rev-vdW-DF2 gives CH3NC(CH3)NCH2 on the Al/Cu-terminated η2-CuAl(001) surface, with a the longest and b the shortest cell axis a ΔZPE_ads of 0.07 eV, a q_Bader(ads) of -1.60 e, a work function change upon adsorption at one adsorbate per 1.23 nm² of -0.62 eV and a highest harmonic wavenumber of the adsorbate of 3062 1/cm.

r²SCAN gives interstitial S in hexagonal La2O3 (P-3m1) (in the lowest form on its migration path) (remark: a rival form or path lies close; not checked against measurements) a min eig(P_ij), elastic dipole tensor, q = +2, E_F − E_VBM = 0 (positive for expansion) of 8.0 eV, an elastic dipole P_mid (intermediate eigenvalue, positive for outward expansion of the crystal), charge +2, E_F = VBM of 12.1 eV and a largest elastic dipole eigenvalue at charge +2, Fermi energy at the valence-band maximum (positive if the lattice expands) of 21.0 eV.

RPBE//r2SCAN+rVV10 predicts that the etch step (*Si)2(*SiH)SiH + Br(g) → (*Si)2(*SiH)Si• + HBr(g) (Br• taking H) on Si(100)-(2×1), with one H on each dimer atom (1.18 nm² cell) (remark: not checked against measurements; the product is barely a minimum; without the halogen atom's spin-orbit coupling) has a reaction energy from separated reactants to adsorbed products of -0.57 eV.

r2SCAN+rVV10 predicts that a freestanding (-111)-oriented monoclinic ZrO2 (P21/c) thin film with a thickness of 6 cation layers (with 2 H2O taken up on each face, doped with 2 N for O and 1 O vacancy per 44 Å² cell, dopants in the second cation layer) (remark: not checked against measurements; sensitive to the arrangement of H) has a change in vacuum-level discontinuity on dopant incorporation (surface near the dopants minus remote surface) of 0.23 eV.

ωB97M-V/SMD//B3LYP-D4 gives TS1 (Ge(OGeH3)(OH)2-OGeH3 + H3PO4, Ge–O cleavage, GeO2 cluster model, aq.) (3 further explicit waters, etchant at 1 mol/L, associative path; at this point: Ge-O forms and H transfer) a bond order (Wiberg) of the Ge–O linkage to the departing fragment of 0.73, an IAO charge on the central Ge atom of 1.72 e, an intrinsic atomic orbital (IAO) charge of the departing oxygen of -0.91 e and a Wiberg bond index of the forming Ge–O bond of 0.39.

LAK on r2SCAN geometries gives a Ga atom (bonded to 4 O; 2.87 Å from the defect) at an O vacancy holding two H (charge +2; as one H on metal and a hydroxyl; the missing O was bonded to 2 Ga and 1 Zn; nearest metals Ga at 1.8 Å, Ga at 2.1 Å, Zn at 2.5 Å, Ga at 2.9 Å and Ga at 3.1 Å) in a-Ga-Zn-O (cation ratio Ga:Zn = 5:1) (remark: such values missed their lab check; a learned potential made the glass) a ⁷¹Ga QCC (C_Q) of 12.7 MHz.

r2SCAN on r2SCAN+rVV10 geometries gives a surface O atom (bonded to H and Al, and to Mo of the adsorbate; donating an H bond to O; level with the adsorbate-free surface's top heavy atom; one of 2 alike) beside intact adsorbed MoO2Cl2 on AlN(10-10) with 1 ML of OH on Al and 1 ML of H on N (1 ML = one per top-layer atom of that element) (coverage 1.08 per nm²) (remark: the surface is metastable, as it has a lower form) a ground-state q_Bader(O) of -1.47 e and a net Bader charge of the core-ionized oxygen atom, core-hole charge included of -0.89 e.

DD-RSH-CAM predicts that interstitial Pt in GaAl3P4 (gallium aluminum phosphide) (P-43m) (an ordered alloy) (remark: a lower state may be missing; spin-orbit coupling matters here, and is left out; less sure for a partly filled d or f shell; this method missed its lab check) has a (+/0) defect level above the top of the valence band of 0.56 eV and a (+/0) defect level below the bottom of the conduction band of 1.90 eV.